DFT results

## chlorine transfer from adsorbed Al(CH3CH(CH3)O)Cl to the Al-terminated Al3Ti(110) surface leaving adsorbed Al(CH3CH(CH3)O)
RPBE//rev-vdW-DF2 results
remark: this method puts whole depositions too far uphill
surface reaction energy ΔE, each adsorbate in its own cell: 0.74 eV

## elementary step Ti(CH3)Cl3* → TiCl3* + CH3* on Al-terminated γ-phase TiAl(110)
r²SCAN+rVV10//rev-vdW-DF2 results
remark: the same calculation in rev-vdW-DF2 missed its lab check; the slab's lower magnetic state isn't used
activation energy from the adsorbed reactant: 0.76 eV
transition-state level on the energy profile, with the gas-phase reactant as zero: -1.74 eV

## amorphous In-Ga oxide (In:Ga = 2:1), O atom (neighbours Ga at 1.89 Å (which has 4 O), In at 2.16 Å (5 O), In at 2.31 Å (6 O), In at 2.35 Å (6 O); 2.71 Å from the defect) at an O vacancy (charge +1; the missing O was bonded to 1 In and 2 Ga; nearest metals Ga at 2.0 Å, In at 2.1 Å, Ga at 2.6 Å, Ga at 2.9 Å and In at 3.6 Å)
r²SCAN results
remark: not checked against measurements; a learned potential made the glass; the structure isn't a minimum in HSE06; it may ionize in a larger cell; this form is never the stable one in HSE06
¹⁷O a_iso: -48.5 MHz
principal value of A(¹⁷O) with the smallest magnitude: -43.5 MHz
intermediate-magnitude principal value of the ¹⁷O hyperfine tensor: -43.5 MHz
largest-magnitude principal component of the oxygen-17 hyperfine interaction: -58.6 MHz

## clean m-ZrO2(-111), C atom (bonded to H and 2 C; one of 5 alike) of intact adsorbed aniline, surface coverage 0.75 nm⁻²
PBEsol ΔSCF on r²SCAN+rVV10 geometries results
remark: its lab check passed, but had no case like this
binding energy Eb of the carbon 1s level with respect to the vacuum level of the surface without adsorbates (calibrated to one measured line): 290.04 eV